Calculated properties

InAs (Pmmn) by GGA-PBE (remark: doubtful) → mean magnitude of the group velocity on the Fermi surface 10.04 10⁵ m/s
PbSi4C5 (R3m) by PET-OMat-S (machine-learned potential) → lowest zone-center optical phonon frequency (negative if imaginary) 73.14 cm⁻¹
W2Mo2S5Se3, freestanding sheet, +2.4% in-plane uniaxial strain perpendicular to the shortest lattice vector by GGA-PBEsol → calculated lowest direct bandgap 1.650 eV
In3BN4 (Cm) by PET-MAD-S 1.6 (machine-learned potential) → lowest zone-center optical phonon frequency (negative if imaginary) -467.8 cm⁻¹
MgZn3O4 (P-4m2), +4.5% uniaxial strain along [110] by GGA-PBEsol → volume per atom 11.9 Å^3/atom
B2 TiCu (Pm-3m), initialized in the P4/mmm phase by GGA-PBE → crystal density 6.295 g/cm^3, average distance from each atom to its closest neighbor 2.673 Å, lattice parameter a 3.086 Å, min. NN distance for Cu 2.673 Å; vs observed: TiCu (amorphous): density 6.25 g/cm³
Pd2GeSi (Pmma) by GGA-PBE → density of states N(E) averaged over approximately E_F ± 0.2 eV 0.256 states/eV per atom
Ru2Co3Si10 (R-3m) by PET-OMat-S (machine-learned potential) → E_form -0.38 eV/atom
CuSnO2, freestanding sheet, ε_xx = +2%, other strain components zero, x ∥ shortest lattice vector by PBE+D3(BJ)+U → E_strained − E_unstrained 2.639 meV per atom, uniaxial stress (tension positive) 1.257 N/m
SnGe2SiO8 (P2/m), -1% (001) biaxial strain by HSE06@PBE → calculated lowest direct bandgap 3.746 eV
Li3Os3PdO8 (R-3m) by LDA → net spin moment 0.21 μB per atom
ScTaC2 (R-3m), -0.8% (0001) biaxial strain by PET-OMAD-S (machine-learned potential) (remark: without LO-TO splitting) → maximum zone-center phonon frequency (no LO-TO splitting) 719 cm⁻¹
MgCdS2 (R-3m), -1.5% (0001) biaxial strain by GGA-PBE → lowest zone-center optical phonon frequency (negative if imaginary) 110.2 cm⁻¹, mean electronic dielectric constant ε_∞ 6.867, orientationally averaged refractive index in the long-wavelength limit 2.620
Sc (R-3m), -1% biaxial strain in the (0001) plane by GGA-PBEsol → lattice strain perpendicular to the (0001) planes 0.564 %
Ba2CuCrF8 (Fmmm), +0.75% (100) biaxial strain by PET-OMat-S (machine-learned potential) → volume per atom 17.5 Å^3/atom
HfZrTi2Si4 (Pm) by MACE-MPA-0 (machine-learned potential) → lowest zone-center optical phonon frequency (negative if imaginary) 118.2 cm⁻¹
Ba2ZrFeO6 (Fm-3m) by GGA-PBE (remark: doubtful) → density of states N(E) averaged over approximately E_F ± 0.2 eV 0.403 states/eV per atom, spin polarization P close to the Fermi level -99.34 %
Sr3Ni2O5 (Cm) by r²SCAN → net spin moment 0.20 μB per atom
Al3BP4 (Cm) by GGA-PBE → average P-site bond length (first coordination sphere) 2.249 Å
Al2TeSe (R3m) by vdW-DF-C09 → volume per atom 28.0 Å^3/atom
Ba2NbSnO6 (Pmm2) by MACE-MPA-0 (machine-learned potential) (remark: doubtful) → E_form -2.62 eV/atom
Cd2SeTe (P3m1) by LDA → volume per atom 30.5 Å^3/atom
VNbMo2O10 (P4mm) by PET-OMat-S (machine-learned potential) (remark: doubtful: it relaxed to a cell whose proportions differ from the given one's by over 8%) → volume per atom 14.5 Å^3/atom
LaScO3 (I4/mcm) by MACE-MPA-0 (machine-learned potential) → lowest zone-center optical phonon frequency (negative if imaginary) -163.6 cm⁻¹
BaPbSn2O6 (P4/mmm) by GGA-PBEsol → E_form -1.90 eV/atom
HfNi2Si2 (I4/mmm), +1.2% (001) biaxial strain by GGA-PBE → density of states N(E) averaged over approximately E_F ± 0.2 eV 0.500 states/eV per atom, E_strained − E_unstrained 2.350 meV per atom, avg. in-plane stress (+ = tension) 2.443 GPa
rock-salt ZrN (Fm-3m), -3% (001) biaxial strain by r²SCAN → lowest zone-center optical phonon frequency (negative if imaginary) 452.2 cm⁻¹
ScInN2 (P4/mmm) by LDA → lowest zone-center optical phonon frequency (negative if imaginary) 156.6 cm⁻¹
CuPt-ordered Ga2PAs (R3m) by GGA-PBE (remark: without LO-TO splitting) → maximum zone-center phonon frequency (no LO-TO splitting) 337 cm⁻¹
PbSrHfSnO6 (Pmmm), at 3 GPa by GGA-PBE → calculated lowest direct bandgap 3.420 eV
MoTe2, freestanding sheet by LAK → CBM depth below vacuum 3.82 eV
GeBi3GaSe7 (P3m1) by r2SCAN+rVV10 → calculated lowest direct bandgap 0.659 eV